First-principles data

We ran HSEsol on a (0001)-oriented surface of Zn4Al3 (space group P63/m, hexagonal) (6.9 Å thin film) and found that its E_vac − E_F is 4.21 eV.
When a neutral Ag vacancy in Au7Ag2 (space group P-31m) (27-atom cell) is calculated with DFT-r2SCAN, the average outward displacement of the defect's nearest neighbors is -0.047 Å and the maximum host-atom displacement is 0.072 Å.